Simulation summary

Crystal & Symmetry & Functional & Formation energy [eV per atom] \\
\hline
Sr$_2$Ca$_3$Si$_4$ & P2$_1$/c & DFT (r2SCAN) & -0.54 \\